{"formula": "TaRb2FrTe4", "sg": "P-42m", "case": "ordering with P222 symmetry, 67% of pairs unlike", "xc": "DFT-PBEsol", "formation energy from the elements [eV/atom]": -0.70}
{"formula": "CuRuFeAl", "sg": "F-43m", "xc": "DFT (LDA)", "formation energy from the elements [eV/atom]": -0.04}
{"formula": "InBiSb2Te6", "sg": "C2", "case": "ordering with C2 symmetry, 58% of pairs unlike", "xc": "DFT-PBEsol", "formation energy from the elements [eV/atom]": -0.09}
{"formula": "Au5Ta", "sg": "P-62m", "xc": "DFT-PBEsol", "formation energy from the elements [eV/atom]": -0.06}
{"formula": "Ni2CoNb3Si3", "sg": "P3m1", "xc": "DFT-PBEsol", "formation energy from the elements [eV/atom]": -0.26}
{"formula": "Co4Nb4SiGe3", "sg": "P-43m", "xc": "DFT-PBEsol", "formation energy from the elements [eV/atom]": -0.61}
{"formula": "CdZnRb2As2", "sg": "P-4m2", "xc": "DFT-HSE06", "formation energy from the elements [eV/atom]": -0.47}
{"formula": "W2GeSn3", "sg": "Cm", "xc": "TPSS", "remark": "doubtful: it includes the strain energy of another functional's geometry", "formation energy from the elements [eV/atom]": 0.26}
{"formula": "AmOCl", "case": "2D sheet", "xc": "DFT-r2SCAN", "formation energy from the elements [eV/atom]": -2.92}
{"formula": "SnIn4Au2", "sg": "I4mm", "xc": "DFT-r2SCAN", "formation energy from the elements [eV/atom]": -0.05}
{"formula": "Cu5AgNb2Ti2", "sg": "P4mm", "xc": "r2SCAN+rVV10", "remark": "doubtful: it includes the strain energy of another functional's geometry", "formation energy from the elements [eV/atom]": 0.05}
{"formula": "RbNaPb2Sb2", "sg": "P3m1", "xc": "DFT-HSE06", "formation energy from the elements [eV/atom]": -0.31}
{"formula": "WHfSiGe", "sg": "P21/m", "xc": "revTPSS", "remark": "doubtful: it includes the strain energy of another functional's geometry", "formation energy from the elements [eV/atom]": -0.35}
{"formula": "MgGeO3 ilmenite", "xc": "r2SCAN+D3(BJ)", "formation energy from the elements [eV/atom]": -2.45, "lab value": "MgGeO3 (phase not stated): formation enthalpy = -2.5046 eV/atom (298 K)"}
{"formula": "C18F12", "sg": "C2/c", "xc": "rVV10", "formation energy from the elements [eV/atom]": -0.73}
{"formula": "Sc2MgN", "sg": "P63/mmc", "xc": "MS1", "remark": "doubtful: it includes the strain energy of another functional's geometry", "formation energy from the elements [eV/atom]": -0.97}
{"formula": "Cd8S5SeTe2", "sg": "P2/m", "xc": "DFT-PBEsol", "formation energy from the elements [eV/atom]": -0.41}
{"formula": "CdGdAsO", "sg": "P4/nmm", "xc": "DFT-r2SCAN", "formation energy from the elements [eV/atom]": -1.91}
{"formula": "Ti6C5S", "sg": "C2/m", "xc": "AM05", "remark": "doubtful: it includes the strain energy of another functional's geometry", "formation energy from the elements [eV/atom]": -0.98}
{"formula": "Al4Pd3AgSr2", "sg": "P-4m2", "xc": "DFT-HSE06", "remark": "doubtful: it includes the strain energy of another functional's geometry", "formation energy from the elements [eV/atom]": -0.69}
{"formula": "ZnHf4C3", "sg": "P63/mmc", "xc": "DFT-r2SCAN", "formation energy from the elements [eV/atom]": -0.94}
{"formula": "VTe5", "sg": "Cmcm", "xc": "rVV10", "formation energy from the elements [eV/atom]": -0.06}
{"formula": "NaCaIrH6", "sg": "P4/nmm", "xc": "MACE-MPA-0 (machine-learned potential)", "formation energy from the elements [eV/atom]": -0.61}
{"formula": "Al2NiRu2", "sg": "I4mm", "xc": "PET-OMat-S (machine-learned potential)", "formation energy from the elements [eV/atom]": -0.42}
{"formula": "CdPb6S7", "sg": "I4/mmm", "xc": "PET-OMat-S (machine-learned potential)", "formation energy from the elements [eV/atom]": -0.53}
{"formula": "YSc2S", "sg": "R-3m", "xc": "SevenNet-l3i5 (machine-learned potential)", "formation energy from the elements [eV/atom]": -0.86}
{"formula": "Ga6Al2P2Sb5As", "sg": "Cm", "xc": "DFT-HSE06", "remark": "doubtful: it includes the strain energy of another functional's geometry", "formation energy from the elements [eV/atom]": -0.30}
{"formula": "SnMgN2", "sg": "R-3m", "xc": "RPA@r2SCAN", "formation energy from the elements [eV/atom]": -0.44}
{"formula": "VSr3N3", "sg": "Cmcm", "xc": "PET-OMat-S (machine-learned potential)", "formation energy from the elements [eV/atom]": -0.95}
{"formula": "NaBCl4", "sg": "Cmcm", "xc": "DFT-PBEsol", "formation energy from the elements [eV/atom]": -1.29}
{"formula": "Si3Ge5", "sg": "P-43m", "xc": "DFT-r2SCAN", "formation energy from the elements [eV/atom]": 0.01}
{"formula": "In4YLa3", "sg": "P4/mmm", "xc": "PET-OMat-S (machine-learned potential)", "formation energy from the elements [eV/atom]": -0.52}